Calculated properties

Crystal, System, Method, Remark, Result
Sb2Te3, "Sb knock-on, tetradymite, 6 Te neighbours, 140 atoms, 0 K, r2SCAN+rVV10 lattice, kick direction [-0.84 1 -0.16 -0.28], 14° off the nearest bond, impact parameter 0.8 Å at the Te atom 3.1 Å downstream, one simulation after a 10.9 eV kick", DFT-r2SCAN, not checked against measurements, maximum potential energy along the trajectory relative to the perfect crystal 6.88 eV
amorphous SiO2 with 4.1 OH per nm², "reaction O-H* + O-SiMe2Cl* → (O)2SiMe2* + HCl (later ligand exchange; following O-H* + SiMe2Cl2 → O-SiMe2Cl* + HCl; the grafted Si is bonded to one O of the surface), 1.45 nm² cell", ωB97M-V//r2SCAN+rVV10, r2SCAN+rVV10 missed its lab check on barriers; one patch of a glass that a learned potential made, activation energy 1.31 eV; reverse activation energy from the adsorbed products 1.06 eV